First-principles data

Crystal	Theory	Breaking C-H bond distance at the TS [Å]	Transition-state H–O distance for the bond being formed [Å]	ν‡ (magnitude of the imaginary frequency, fixed slab) [cm-1]	Q_ads^TS (Bader, net) [e]	ZPE(TS) − ZPE(reactant state) [eV]
reaction CH3C(O)NCH* + O* → CH3C(O)NC* + OH* on the Ru(10-15) surface	rev-vdW-DF2	1.85	1.03	54	-1.33	-0.06